Crystal & Symmetry & System & Theory & Remark & Result \\
\hline
B1 magnesium oxide & - & N$_{\mathrm{O}}$–V$_{\mathrm{Mg}}$ pair, ground-state configuration in each charge state & HSE06 & not checked against measurements & transition level above valence band (-1/-2) 2.23 eV; pressure coefficient of the transition level's height above the valence band (-1/-2) 14 meV/GPa; pressure coefficient of the transition level's depth below the conduction band (-1/-2) 50 meV/GPa \\
oxygen vacancy near the a-Al$_{2}$O$_{3}$/a-InGaZnO$_{4}$ interface & - & d = 0.2 Å from interface 1 into a-InGaZnO$_{4}$, first shell 1 Al / 1 Ga / 1 Zn & HSE06 & one site in one model; this method missed its lab check & isotropic Ga-69 hyperfine coupling of the atom with the most spin (charge state +1) 2011.7 MHz \\
AuTe2Cl & Cmcm & r2SCAN structure, axes a < c < b & PBEsol + Boltzmann transport with a constant mean free path & not checked against measurements; without dispersion, so weakly bound layers or chains may lie too far apart; its Fermi surface is small, so slight doping could change this greatly & transverse orbital magnetoresistance Δρ/ρ (averaged over three axes, with field times mean free path at 100 T nm) 2.6 %; transverse orbital magnetoresistance Δρ/ρ (averaged over three axes, with field times mean free path at 1000 T nm) 150 %; longitudinal orbital magnetoresistance Δρ/ρ (averaged over three axes, with field times mean free path at 100 T nm) 1.8 %; longitudinal orbital magnetoresistance Δρ/ρ (averaged over three axes, with field times mean free path at 1000 T nm) 62 % \\
CH2CCH2 adsorbed on Si-terminated IrSi(011) (axes b < a < c) & - & - & rev-vdW-DF2 & - & zero-point energy change on adsorption 0.11 eV; net Bader charge on the adsorbate -1.22 e; work function change on adsorption (one adsorbate per 1.57 nm²) -0.24 eV; highest harmonic wavenumber of the adsorbate 3088 cm-1 \\
H–Si(111) (one H on each surface Si) & - & ordered monolayer of the alkene C13H26 (Si-H* + R-CH=CH2 → Si-CH2CH2R*, R = undecyl) & rev-vdW-DF2 & this kind of calculation missed its lab check & packing density with the lowest energy per molecule (out of 3.13, 3.91 and 5.21) 3.91 molecules/nm² \\
hydrogenated amorphous silicon nitride (SiN:H) with 20% H (modelled as Si44N62H26) & - & reaction Si-N + H2 → Si-H + H-N of one molecule with one Si-N bond, at one 1.71 Å bond picked as typical, with the attacked Si bonded to 4 N, and the leaving N to 3 Si at angles of 117° and 126° to the bond, with the molecule beside it, before it reacts & r2SCAN+rVV10 & the glass is a bond-switching model & distance from the attacked Si to the leaving N 1.72 Å; distance from the attacked Si to the molecule's attacking H 4.27 Å; distance from the molecule's attacking H to the transferred H 0.75 Å; distance from the leaving N to the transferred H 3.75 Å \\
amorphous SiO$_{2}$ with 4.1 Si-CH$_{3}$ groups/nm² & - & C atom (in a molecule with no bond to the surface; bonded to 3 H and C; one of 4 alike) of intact adsorbed Zr(NEtMe)4, areal coverage of 0.69 per square nanometer & r2SCAN ΔSCF on r2SCAN+rVV10 geometries & its lab check passed, but had no case like this; one small patch, and a learned potential made the glass & core-level C 1s binding energy (from the vacuum level of the adsorbate-free surface, calibrated to one measured line) 289.24 eV \\
La,Gd-codoped polar orthorhombic (Pca2_1) HfO$_{2}$ with La on 3.12% and Gd on 3.12% of the cation sites and compensating vacancies on 1.56% of the O sites & - & zero stress, single Hf$_{30}$LaGdO$_{63}$ SQS, lowest-energy unconstrained switching path found, 32 f.u. reversed & HSE06 on r2SCAN+rVV10 geometries & not checked against measurements & switching barrier 56.2 meV per formula unit \\
isolated system of one neutral krypton atom and one neutral platinum atom & - & head-on approach along the lowest potential curve found, at the stated c.m. energy & scalar-relativistic Hartree-Fock & not checked against measurements; lacks spin-orbit coupling, which matters here & distance of closest approach (at 1 eV) 2.428 Å; distance of closest approach (at 3 eV) 2.028 Å; distance of closest approach (at 10 eV) 1.722 Å; distance of closest approach (at 30 eV) 1.466 Å; distance of closest approach (at 100 eV) 1.187 Å \\
loss of one N atom from adsorbed NHN to the Ru(10$\bar{1}$5) surface, leaving NH* and N* & - & - & harmonic transition-state theory on optB88-vdW//rev-vdW-DF2 & the same calculation in rev-vdW-DF2 missed its lab check on barriers & log10 of the forward rate constant in s⁻¹ (200 °C) 10.4; log10 of the forward rate constant in s⁻¹ (300 °C) 10.9; log10 of the forward rate constant in s⁻¹ (400 °C) 11.2; log10 of the backward rate constant in s⁻¹ (300 °C, per site at unit coverages) -0.5 \\
fluorinated monoclinic HfO$_{2}$($\bar{1}$11) surface with 18.3 F atoms per nm² & - & one impact of a neutral 35 eV Ar atom, incident along the normal, aimed at a point 0.1 Å from the highest Hf atom, on a line that passes 0.54 Å from F 1.8 Å above the top and 0.10 Å from Hf at the top, slab at 0 K & r2SCAN+rVV10 on r2SCAN geometries & not checked against measurements; one trajectory, not a mean & lasting energy change (of the relaxed slab and whatever left it, at rest, over the untouched slab and the free projectile) 1.86 eV \\
gaseous NiCl2(PH3) & - & name: dichloro(phosphine)nickel & B2GP-PLYP-D3(BJ)//ωB97X-D3(BJ) & not checked against measurements; an electronic state is unsure & vertical ionization energy 10.04 eV \\